{"compound": "BS2", "space_group": "P21/c", "method": "r²SCAN+rVV10", "vibrational free energy at 50 K [meV per atom]": 75, "vibrational free energy at 100 K [meV per atom]": 72, "vibrational free energy at 200 K [meV per atom]": 60, "vibrational free energy at 298 K [meV per atom]": 41, "vibrational free energy at 600 K [meV per atom]": -52, "vibrational free energy at 1000 K [meV per atom]": -229}
{"compound": "Y2ScAlO6", "space_group": "P21/c", "method": "r2SCAN", "wavenumber of the most intense infrared band [cm-1]": 452, "I_IR of the strongest band [km/mol]": 1087, "combined IR intensity of all vibrational modes [km/mol]": 9580, "frequency of the highest polar LO mode [cm-1]": 721}
{"compound": "SnS2", "space_group": "Fd-3m", "system": "mobile electrons", "method": "r²SCAN + spin-orbit coupling", "Seebeck coefficient at 300 K and a carrier concentration of 1e+18 cm⁻³ [uV/K]": -488, "Seebeck coefficient at 300 K and a carrier concentration of 1e+19 cm⁻³ [uV/K]": -293, "Seebeck coefficient at 300 K and a carrier concentration of 1e+20 cm⁻³ [uV/K]": -119, "Seebeck coefficient at 300 K and a carrier concentration of 1e+21 cm⁻³ [uV/K]": -29}
{"compound": "La4Zr3O12", "space_group": "P1", "method": "r2SCAN", "frequency of the highest polar LO mode [cm-1]": 688}
{"compound": "Cd4OS3", "space_group": "Pmn21", "method": "r2SCAN", "spontaneous polarization [μC/cm²]": 55.7, "ferroelectric switching barrier (upper bound) [meV per atom]": 65.0, "upper bound on the polar well depth [meV per atom]": 65.0, "intrinsic coercive field E_c (upper bound) [MV/cm]": 17.8, "nonpolar reference energy per atom above the polar state [meV per atom]": 65.0}
{"compound": "Cu2Ga2SeS3", "space_group": "C2", "method": "r2SCAN", "dν/dP of the highest-wavenumber mode [cm-1/GPa]": 6.7, "γ_i of the highest-frequency mode": 1.55, "minimum of −∂ln ω_i/∂ln V over modes with ω_i ≥ 50 cm-1": -0.5, "B [GPa]": 81}
{"compound": "BaScSe2F", "space_group": "P4/mmm", "system": "mobile electrons", "method": "HSE06 + spin-orbit coupling", "largest ratio of power factor to scattering time at 300 K [×10¹⁰ W/(m K² s)]": 4.3, "largest ratio of power factor to scattering time at 600 K [×10¹⁰ W/(m K² s)]": 12, "largest ratio of power factor to scattering time at 900 K [×10¹⁰ W/(m K² s)]": 22}
{"compound": "Sr3AlN3", "space_group": "P63/m", "method": "r2SCAN", "Sr root mean square displacement (1D RMSD) at 298 K [Å]": 0.088, "Al root mean square displacement (1D RMSD) at 298 K [Å]": 0.079, "N root mean square displacement (1D RMSD) at 298 K [Å]": 0.092}